r²SCAN on r²SCAN+rVV10 geometries gives a surface Ga atom (bonded to 3 O, and to O of the adsorbate; 0.1 Å below the adsorbate-free surface's top heavy atom) beside the adsorbed product of the step H2O → OH* + H* (H2O dissociates at a bond to H) on adsorbate-free β-Ga2O3(010) (at a coverage of 0.73/nm²) (remark: the surface is metastable, as it has a lower form; the product may have lower forms) a Bader effective charge of gallium in the ground state of 1.92 e and a Bader charge of Ga with the core hole (hole charge included) of 2.31 e.